At the an optimally tuned hybrid with spin-orbit coupling level, defect chalcopyrite ZnAl2Te4 shows a calculated band-gap energy of 2.6 eV.

At the DFT (r2SCAN) level, Eu2AsI (R-3m) (remark: without scattering by electrons or spins) shows a BTE-calculated LTC along the a axis at 300 K using r2SCAN of 3.80 W m-1 K-1, a lattice contribution to the thermal conductivity along b at 300 K (Boltzmann transport, r2SCAN meta-GGA) of 3.80 W m-1 K-1, a c-axis phonon thermal conductivity κ_ph at T = 300 K (Boltzmann transport equation, r²SCAN meta-GGA) of 1.94 W m-1 K-1, an average LTC at 300 K excluding isotope scattering, from r2SCAN Boltzmann transport calculations of 3.19 W m-1 K-1 and a κ_L along the highest-κ direction at 300 K (r2SCAN, BTE) of 3.80 W m-1 K-1.

At the DFT (r2SCAN) level, TmLu2Fe9(0001) (R-3m) shows a work function Φ of 3.1 eV.

According to rev-vdW-DF2, PaAs2 (P4/nmm) has a formation energy per atom of -1.0 eV per atom.

At the r²SCAN+rVV10 level, Cs2HgGeTe4 (I-42m) shows a formation energy per atom of -0.7 eV per atom.

At the DFT (r2SCAN) level, Er5Si3 (P63/mcm) shows a r2SCAN electron-phonon resistivity at 300 K in the lowest-resistivity direction, including any SOC correction of 107.71 μΩ-cm.

At the phonons alone in r²SCAN, at 300 K level, Y3Si2 (P4/mbm) shows an electron λ_mfp (300 K, r2SCAN, any SOC correction applied) of 2.6 nm and a resistivity due to phonon scattering at 300 K, calculated with the r2SCAN functional and any correction for spin-orbit interaction of 93.98 μΩ-cm.

According to r²SCAN+rVV10, Ag2MgGeO4 (Pc) has a bulk modulus B of 98 GPa.

At the DFT (r2SCAN) level, LiCa3Ga3 (C2/m) shows a ρ of 3.22 g/cm^3, a formation energy with respect to competing phases of 33 meV atom⁻¹, a cohesive energy E_c of 2.77 eV per atom and a D(E_F) of 0.60 per eV per atom.

At the DFT (PBEsol) level, TbTi2Ga4 (I4/mmm) shows a cell volume per atom of 17 Å^3/atom.

According to DFT (r2SCAN), Ag8Cd(110) (I4/mmm) has a surface energy γ of 1.0 J/m^2.

At the DFT (r2SCAN) level, B2 YMg (Pm-3m) shows a ρ of 3.39 g/cm^3, a formation energy with respect to competing phases of -25 meV atom⁻¹, a cohesive energy E_c of 3.04 eV per atom and a D(E_F) of 1.18 per eV per atom.

According to hybrid DFT (HSE06), InSCl (Pmmn) has a calculated band-gap energy of 2.6 eV.

At the r²SCAN+rVV10 level, ordered AlSb0.5As0.5 (I-42d) shows a BTE-calculated LTC along the a axis at 300 K using r2SCAN of 42.71 W m-1 K-1, a lattice contribution to the thermal conductivity along b at 300 K (Boltzmann transport, r2SCAN meta-GGA) of 42.71 W m-1 K-1, a c-axis phonon thermal conductivity κ_ph at T = 300 K (Boltzmann transport equation, r²SCAN meta-GGA) of 39.49 W m-1 K-1, a Λ at κ_cum/κ_L = 0.5 (r2SCAN phonon BTE, 300 K) of 399.6 nm, an average LTC at 300 K excluding isotope scattering, from r2SCAN Boltzmann transport calculations of 42.49 W m-1 K-1 and a r2SCAN BTE 4ph share of heat-carrying phonon scattering at T = 300 K of 15.0 %.

At the phonons at Γ and the response to a field (r²SCAN+rVV10) level, Sc3InS6 (R3) shows a static permittivity entered in the AMSET transport calculation of 20.2 and an effective energy of the polar optical phonons of 43 meV.

At the DFT (r2SCAN) level, Sc2S3 (Immm) shows a net magnetization of 0.0 μB/atom.

At the r²SCAN+rVV10 level, MnTa3S6 (P6322) shows a ρ of 7.29 g/cm^3, a formation energy with respect to competing phases of -34 meV atom⁻¹, a cohesive energy E_c of 5.99 eV per atom and a D(E_F) of 0.27 per eV per atom.

At the DFT (r2SCAN) level, ordered Mg0.8Zn0.2Se (R3m) shows a ρ of 3.62 g/cm^3, a formation energy with respect to competing phases of 14 meV atom⁻¹ and a cohesive energy E_c of 3.43 eV per atom.

At the DFT (PBEsol) level, chalcopyrite CuAlS2 shows an average linear CTE at 300 K from full quasi-harmonic PBEsol calculations of 7.2 ppm/K and an absolute ratio of negative- to positive-Grüneisen mode contributions to thermal expansion at 300 K (PBEsol) of 7 %.

At the hybrid DFT (HSE06) level, Lu4Zr3O12 (P-1) shows a calculated smallest direct band-gap energy E_g,dir of 5.97 eV and a calculated E_g (with SOC) of 5.83 eV.

At the HSEsol level, ZnBeO2 (Pna21) shows a net magnetization of 0.0 μB/atom.

According to hybrid DFT (HSE06), SrSn3Te4 (P4/mmm) has a calculated smallest direct band-gap energy E_g,dir of 0.53 eV and a calculated E_g (with SOC) of 0.27 eV.

According to DFT (r2SCAN), Nb3Co2Si (Fd-3m) (no spin) has a formation energy per atom of -0.3 eV per atom.

According to r²SCAN+rVV10, averaged at 300 K, Sc2(SeO3)2(SeO4) (P21/c) has an average hole effective mass of 5.26 m_0.